Computed values

r2SCAN run on zincblende GeSi, gold interstitial defect (Au(i)) finished: distance from the Au atom to its nearest neighbour, Si (charge +1) = 2.43 Å
r2SCAN run on 3C-SiC [F-43m], Au on C's site finished: distance from the Au atom to its nearest neighbour, Si (charge +2) = 2.27 Å, displacement of the Au atom from the lattice site (charge +2) = 0.13 Å, distance from the Au atom to its nearest neighbour, Si (charge +1) = 2.28 Å, displacement of the Au atom from the lattice site (charge +1) = 0.27 Å